Simulation summary

IrPt2Al4 (C2/m) by DFT-HSE06 → density of states within about 0.4 eV of the Fermi level 0.118 states/eV per atom
La4AgGa (P4/mcc) by DFT-r2SCAN → lattice constant a 8.011 Å, lattice constant c 5.599 Å
triclinic LiCuHPS₄ (P1, no. 1) by DFT (LDA) (remark: doubtful) → hole mass (harmonic mean over directions) 1.360 m_e
rhombohedral YNi₄GaAl₂ (101̄0) surface (R3̄m, no. 166), 5.8 Å film by DFT-r2SCAN → mean distance to the nearest neighbour 2.430 Å, distance between the film's outermost nuclei 5.566 Å, shortest distance between two atoms 2.228 Å
MgCu2In (Fm-3m), (110) surface, 8.9 Å film by r²SCAN+SOC (remark: doubtful: it includes the strain energy of another functional's geometry) → surface energy 0.89 J/m²
FrNa2LiCu2P2 (C2/m) by BEEF-vdW (remark: doubtful) → mean electron mass 0.32 electron masses
rhombohedral Ti₂SiN (R3̄m, no. 166) by HISS → density of states within about 0.4 eV of the Fermi level 0.528 states/eV per atom
AlSi2O6 (C222), Ge substituting for Al, 1 in 4 by DFT (LDA) → density of states within about 0.4 eV of the Fermi level 0.536 states/eV per atom
hexagonal RhZn₂Ga (0001) surface (P6₃/mmc, no. 194), 15.8 Å film by HSE12s → work function 4.08 eV
monoclinic ZnAl₄GeN₆ (Cm, no. 8), neutral aluminum vacancy (site 1 of 2), 36-atom cell by DFT-PBEsol → calculated widest gap near the Fermi level 2.385 eV, calculated gap between filled and empty levels 0.000 eV
Ga2Al4P3As3 (Cm), Si substituting for P (site 3 of 3), 1 in 6 by DFT-r2SCAN (remark: doubtful) → net spin moment of the cell 0.219 μB, largest spin moment on one atom 0.048 μB
hexagonal Ba₅InAl₅ (P6̄m2, no. 187) by rev-vdW-DF2 → density of states within about 0.4 eV of the Fermi level 0.641 states/eV per atom
TaMo3S4Te4 (Pm), neutral Te vacancy (site 2 of 4), 24-atom cell, from the pure elements by PET-OMat-S (machine-learned potential) (remark: doubtful: it includes the strain energy of another functional's geometry) → defect formation energy 1.88 eV
L12 Pt3In (Pm-3m) by r²SCAN+rVV10+SOC → density of states within about 0.4 eV of the Fermi level 0.654 states/eV per atom
Heusler TiCo2Al (Fm-3m), (110) surface, 6.1 Å film by WC → density of states within about 0.2 eV of the Fermi level 0.859 states/eV per atom, largest spin moment on one atom 0.000 μB
trigonal RuCu₃Al₆ (P3m1, no. 156), aluminum-site indium (site 1 of 6), 1 in 18 by DFT-HSE06 (remark: doubtful: it includes the strain energy of another functional's geometry) → substitution energy 0.61 eV